DFT results

r²SCAN predicts that KZn₂(BO₃)Cl₂ [R32, #155] has a largest Pockels coefficient of 0.54 pm/V, a largest n3r of 2.03 pm/V and a largest n3r over the permittivity along the field of 0.44 pm/V.
r²SCAN predicts that GaVO4 [I-4] has a largest Pockels coefficient of 1.87 pm/V, a largest n3r of 8.68 pm/V and a largest n3r over the permittivity along the field of 1.58 pm/V.
r²SCAN predicts that Pb₃Zr₂TiO₉ [P3m1, #156] has a largest Pockels coefficient of 17.6 pm/V, a largest n3r of 248 pm/V and a largest n3r over the permittivity along the field of 6.70 pm/V.
r²SCAN gives LaYS₂F₂ [P4mm, #99] a largest Pockels coefficient of 0.71 pm/V, a largest n3r of 6.73 pm/V and a largest n3r over the permittivity along the field of 0.43 pm/V.
r²SCAN predicts that Ga3AlP4 [I-42m] has a largest Pockels coefficient of 1.46 pm/V, a largest n3r of 38.2 pm/V and a largest n3r over the permittivity along the field of 3.50 pm/V.
r²SCAN gives BaSrMgSi₂O₇ [P2₁, #4] a largest Pockels coefficient of 0.64 pm/V, a largest n3r of 2.95 pm/V and a largest n3r over the permittivity along the field of 0.36 pm/V.
r²SCAN gives SrZnOSe [P6₃mc, #186] a largest Pockels coefficient of 2.93 pm/V, a largest n3r of 24.6 pm/V and a largest n3r over the permittivity along the field of 2.63 pm/V.
r²SCAN predicts that stannite CuZn2InS4 [I-42m] has a largest Pockels coefficient of 1.80 pm/V, a largest n3r of 30.6 pm/V and a largest n3r over the permittivity along the field of 3.13 pm/V.
r2SCAN and r2SCAN+rVV10 gives GaAlSeS [P3m1] a largest Pockels coefficient of 1.57 pm/V, a largest n3r of 21.1 pm/V and a largest n3r over the permittivity along the field of 3.14 pm/V.
r²SCAN gives tin niobate [R3m, #160] a largest Pockels coefficient of 33.9 pm/V, a largest n3r of 434 pm/V and a largest n3r over the permittivity along the field of 12.0 pm/V.
r2SCAN and r2SCAN+rVV10 predicts that CdZnSe₂ [I-42d, #122] has a largest Pockels coefficient of 3.61 pm/V, a largest n3r of 59.7 pm/V and a largest n3r over the permittivity along the field of 6.14 pm/V.
r²SCAN gives TlSrVO₄ [P2₁2₁2₁, #19] a largest Pockels coefficient of 0.36 pm/V, a largest n3r of 3.07 pm/V and a largest n3r over the permittivity along the field of 0.16 pm/V.
r²SCAN gives Sr2P6O17 [P21] a largest Pockels coefficient of 1.59 pm/V, a largest n3r of 6.30 pm/V and a largest n3r over the permittivity along the field of 0.89 pm/V.
r2SCAN and r2SCAN+rVV10 predicts that wurtzite magnesium telluride has a largest Pockels coefficient of 0.65 pm/V, a largest n3r of 7.36 pm/V and a largest n3r over the permittivity along the field of 0.98 pm/V.
r²SCAN gives MgZnO₂ [P3m1, #156] a largest Pockels coefficient of 4.16 pm/V, a largest n3r of 26.2 pm/V and a largest n3r over the permittivity along the field of 3.48 pm/V.
r²SCAN predicts that Be₂SnSiP₄ [I-4, #82] has a largest Pockels coefficient of 1.26 pm/V, a largest n3r of 36.2 pm/V and a largest n3r over the permittivity along the field of 3.29 pm/V.
r²SCAN predicts that defect chalcopyrite HgAl₂Se₄ [I-4, #82] has a largest Pockels coefficient of 6.26 pm/V, a largest n3r of 99.9 pm/V and a largest n3r over the permittivity along the field of 9.20 pm/V.
r2SCAN and r2SCAN+rVV10 predicts that Mg₃ZnSe₄ [P-43m, #215] has a largest Pockels coefficient of 0.72 pm/V, a largest n3r of 7.39 pm/V, a largest n3r over the permittivity along the field of 1.01 pm/V and a refractive index of 2.169.
r²SCAN predicts that MgHfWO6 [P42nm] has a largest Pockels coefficient of 5.68 pm/V, a largest n3r of 62.8 pm/V and a largest n3r over the permittivity along the field of 2.29 pm/V.
r2SCAN and r2SCAN+rVV10 predicts that Mg₂SiSe₄ [I-42m, #121] has a largest Pockels coefficient of 1.71 pm/V, a largest n3r of 17.0 pm/V and a largest n3r over the permittivity along the field of 2.42 pm/V.
r²SCAN predicts that CsAlSiO4 [Pna21] has a largest Pockels coefficient of 0.49 pm/V, a largest n3r of 1.94 pm/V and a largest n3r over the permittivity along the field of 0.28 pm/V.
r²SCAN predicts that Ag₃Cu₃P₂S₈ [P1, #1] has a largest Pockels coefficient of 2.41 pm/V, a largest n3r of 52.1 pm/V and a largest n3r over the permittivity along the field of 5.51 pm/V.
r²SCAN predicts that Bi₂OS₂ [Cmc2₁, #36] has a largest Pockels coefficient of 10.2 pm/V, a largest n3r of 256 pm/V and a largest n3r over the permittivity along the field of 8.93 pm/V.
r2SCAN and r2SCAN+rVV10 predicts that C11H10Cl2N4OZn [Fdd2] has a largest Pockels coefficient of 3.87 pm/V, a largest n3r of 17.6 pm/V and a largest n3r over the permittivity along the field of 4.52 pm/V.
r²SCAN predicts that BiPdSbO₆ [P312, #149] has a largest Pockels coefficient of 4.95 pm/V, a largest n3r of 90.4 pm/V and a largest n3r over the permittivity along the field of 4.59 pm/V.
r²SCAN gives K3Nb3O6(BO3)2 [P31m] a largest Pockels coefficient of 35.8 pm/V, a largest n3r of 288 pm/V and a largest n3r over the permittivity along the field of 14.5 pm/V.
r2SCAN and r2SCAN+rVV10 gives molybdenum(IV) selenide [P-6m2, #187] a largest Pockels coefficient of 0.03 pm/V, a largest n3r of 1.85 pm/V and a largest n3r over the permittivity along the field of 0.13 pm/V.
r2SCAN and r2SCAN+rVV10 gives AgAl₃As₂Te₂ [P-4m2, #115] a largest Pockels coefficient of 1.46 pm/V, a largest n3r of 33.2 pm/V and a largest n3r over the permittivity along the field of 3.39 pm/V.
r2SCAN and r2SCAN+rVV10 gives Cd3Zn2TeSe4 [Imm2] a largest Pockels coefficient of 4.07 pm/V, a largest n3r of 74.0 pm/V and a largest n3r over the permittivity along the field of 7.25 pm/V.
r²SCAN gives MgInAlF₆ [P312, #149] a largest Pockels coefficient of 0.70 pm/V, a largest n3r of 2.49 pm/V and a largest n3r over the permittivity along the field of 0.30 pm/V.
r²SCAN gives GaAlO₃ [Pna2₁, #33] a largest Pockels coefficient of 0.88 pm/V, a largest n3r of 5.62 pm/V and a largest n3r over the permittivity along the field of 0.39 pm/V.
r2SCAN and r2SCAN+rVV10 gives Al₂SbAs [I-42d, #122] a largest Pockels coefficient of 1.45 pm/V, a largest n3r of 41.4 pm/V and a largest n3r over the permittivity along the field of 3.75 pm/V.